We ran r²SCAN on a Zn atom (bonded to 4 O at 1.88 to 2.13 Å) in amorphous InGaZnO4 of low density (5.24 g/cm³) (defect-free, quenched sample 3) (remark: such values missed their lab check; a learned potential made the glass) and found that its ⁶⁷Zn C_Q is -24.9 MHz and its asymmetry parameter η of the electric field gradient tensor is 0.69. When a surface Si atom (bonded to 3 O, and to Si of the adsorbate; 1.7 Å below the adsorbate-free surface's top heavy atom) beside reacted SiH2 (turned into H3OSi (with OH from the slab, on Si)) on α-cristobalite SiO2(101) slab with single (Q3) silanols at a coverage of 4.9 nm⁻² (coverage 0.61 per nm²) is calculated with r2SCAN+rVV10 (remark: other products may be lower), the Si-O bond distance is 1.63 Å and the Si–Si bond length to the adsorbate is 2.35 Å.